{"formula": "AlB2-type ScB2", "case": "substitutional vanadium impurity at the Sc site, 1 out of 8", "xc": "HSE06", "average DOS within approximately ±0.4 eV of the Fermi level [states/eV per atom]": 0.187}
{"formula": "Fe4Al3Si", "sg": "P4/mmm, no. 123", "xc": "optB86b-vdW", "average DOS within approximately ±0.4 eV of the Fermi level [states/eV per atom]": 1.111, "max. atomic spin moment ms [μ_B]": 0.002}
{"formula": "ScMnFe2C", "sg": "P4/mmm, no. 123", "case": "substitutional P impurity at the C site (P_C), 1 out of 8", "xc": "PBEsol", "average DOS within approximately ±0.4 eV of the Fermi level [states/eV per atom]": 0.956, "net spin magnetization integrated over the cell [μ_B]": 0.000, "max. atomic spin moment ms [μ_B]": 1.548}
{"formula": "ordered Zr0.75Ti0.25Se0.25Te1.75", "sg": "P3m1, no. 156", "case": "neutral Se antisite on the Te site (Se_Te) (site 7 of 7), periodic cell with 36 atoms", "xc": "rVV10", "average DOS within approximately ±0.4 eV of the Fermi level [states/eV per atom]": 0.472}
{"formula": "MgAgCuIn", "sg": "F-43m, no. 216", "case": "substitutional Zn impurity at the In site (Zn_In), 1 out of 8", "xc": "sX-LDA", "average DOS within approximately ±0.4 eV of the Fermi level [states/eV per atom]": 0.193}
{"formula": "K2BaTa3O9", "sg": "P-3m1, no. 164", "case": "substitutional Zr impurity at the Ta site (Zr_Ta) (site 2 of 2), 1 out of 6", "xc": "LAK", "average DOS within approximately ±0.4 eV of the Fermi level [states/eV per atom]": 0.122}
{"formula": "Pd2Si", "sg": "P4/nmm, no. 129", "case": "substitutional Ge impurity at the Si site (Ge_Si), 1 out of 8", "xc": "LAK", "average DOS within approximately ±0.4 eV of the Fermi level [states/eV per atom]": 0.165}
{"formula": "Mg2IrSi2", "sg": "P4/mbm", "case": "neutral Ir vacancy, 40-atom cell", "xc": "HSE06", "average DOS within approximately ±0.4 eV of the Fermi level [states/eV per atom]": 0.159}
{"formula": "Y3NiGa3Si2", "sg": "P31m, no. 157", "case": "neutral Y monovacancy (V_Y), periodic cell with 27 atoms", "xc": "r²SCAN", "average DOS within approximately ±0.4 eV of the Fermi level [states/eV per atom]": 0.380}
{"formula": "In3LaY2Ga3", "sg": "Amm2, no. 38", "xc": "WC", "average DOS within approximately ±0.4 eV of the Fermi level [states/eV per atom]": 0.578}
{"formula": "MgAu8Al2", "sg": "P-1, no. 2", "xc": "r2SCAN+SOC", "average DOS within approximately ±0.4 eV of the Fermi level [states/eV per atom]": 0.229}
{"formula": "Hf2Cr3Mn", "sg": "R-3m", "xc": "HSE06", "average DOS within approximately ±0.4 eV of the Fermi level [states/eV per atom]": 0.425}